| Formula | Space group | Theory | Result |
|---|---|---|---|
| NiScTeO6 | P42nm | r2SCAN+U | largest spin moment within a sphere 1.11 μB; best other order less best altermagnet -13 meV per magnetic atom |
| K2CrHf2Se6 | #12 | r2SCAN+rVV10 | field gradient Vzz (K) -1.98 ×10²¹ V/m²; field gradient's asymmetry (K) 0.08; quadrupole coupling size (K) 2.89 MHz; highest NQR line (K) 1.44 MHz; field gradient Vzz (Cr) 7.01 ×10²¹ V/m²; field gradient's asymmetry (Cr) 0.26 |
| TlPb2InCl8 | #10 | r2SCAN+rVV10 | calculated band gap 2.65 eV |
| Sc3Ni4Sn2Si2 | #71 | r²SCAN | mean interband ε2 from 800 to 2500 nm 23 |
| CeCr2Al20 | #227 | r²SCAN | nearest neighbours (Cr–Al) 2.55 Å; nearest neighbours (Al–Al) 2.71 Å; nearest neighbours (Ce–Al) 3.11 Å |
| C8H12F6N4O6S2Zn | #2 | r2SCAN+rVV10 | mean Bader charge (F) -0.67 e |
| C20H12N2O8 | #2 | r2SCAN+rVV10 | energy above hull 343 meV/atom; cohesive energy 5.35 eV/atom; density 1.65 g/cm³ |
| Y2Pd5Cu5 | #47 | r²SCAN | permittivity at 633 nm (ε1) -7.8; permittivity at 633 nm (ε2) 23 |
| Ca6SiBi2 | #189 | r2SCAN+rVV10 | magnetic moment 0.22 μB per atom |
| PdAuBi6 | #148 | r2SCAN+rVV10 | quadrupole coupling size (Bi) 199 MHz; highest NQR line (Bi) 32.4 MHz |
| Ba4GaSb4 | #137 | r2SCAN+rVV10 | formation energy -1.10 eV per atom |
| Ni9S8 | #225 | r²SCAN | mean Bader charge (Ni) 0.54 e; mean Bader charge (S) -0.61 e |